First-principles data

At the AM05 level, monoclinic Al3GaN2As2 in Cm ((010) in-plane biaxial strain of -1.5%, no out-of-plane cell relaxation) shows a density of states within about 0.2 eV of the Fermi level of 0.029 states/eV per atom.
According to PBEsol+D3(BJ), orthorhombic Li3ClI2 in Imm2 has a transverse speed of sound in a polycrystal of 1.082 km/s and an elastic Debye temperature of 122.2 K.
At the MS2 level, hexagonal CoTi6S2 in P-62m shows a computed band gap of 0.00 eV.
According to DFT (PBEsol), monoclinic ZnNaCsS2 in C2/c (uniaxial [100] strain of +3%) has a volume of 25.9 Å³/atom.
According to MACE-MPA-0 (machine-learned potential), monoclinic PdTa3Si3 in C2/m has a bulk modulus of 226 GPa.
At the MACE-MPA-0 (machine-learned potential) level, tetragonal ScYOS2 in P4/nmm (remark: without LO-TO splitting) shows a highest zone-center phonon of 551 cm-1.
According to hybrid DFT (HSE06), orthorhombic BiSn3InCu3 in Pmm2 (pressurized to 4.5 GPa) has a density of states within about 0.2 eV of the Fermi level of 0.256 states/eV per atom.
According to DFT (r2SCAN), PbTi2RuO6 in Fm-3m (at 8 GPa) has a density of states within about 0.2 eV of the Fermi level of 0.306 states/eV per atom, a spin polarisation near the Fermi level of -100 % and a largest spin moment on one atom of 3.322 μB.
According to SevenNet-l3i5 (machine-learned potential), orthorhombic TaLaN2O in Fmmm (uniaxial [100] strain of +3%) has a volume of 13.5 Å³/atom.
According to N12, tetragonal Cu6HfSb in P4/mmm has a formation energy of -0.01 eV/atom.
According to rev-vdW-DF2, trigonal Ti4HfS10 in P-3m1 (+1.5% isotropic strain within the (0001) plane) has an energy relative to the unstrained cell of 4.196 meV/atom and a mean in-plane stress, positive in tension of 2.366 GPa.
Experimentally, unstrained RbF (NaCl structure, Fm-3m) has a band gap of 10.35 eV. According to HSE06@PBE, B1 RbF (uniaxial [001] strain of +2%) has a computed smallest direct gap of 7.879 eV.
At the DFT (PBEsol) level, monoclinic LuSr2AsO6 in C2/m shows a bulk modulus of 160 GPa.
At the hybrid DFT (HSE06) level, monoclinic TaRb3SeTe3 in Cm (Cm-ordered, unlike-pair fraction 53%) shows a density of 4.347 g/cm³ and a mean distance to the nearest neighbour of 2.867 Å.
At the EAM (force field) level, L10 NiPt in P4/mmm (+2.4% biaxial strain in the (100) plane) shows an energy relative to the unstrained cell of 11.74 meV/atom and a mean in-plane stress, positive in tension of 6.232 GPa.
At the DFT (r2SCAN) level, orthorhombic HfSi2O6 in C222 (pressurized to 20 GPa) shows an electron effective mass of 0.83 m_e.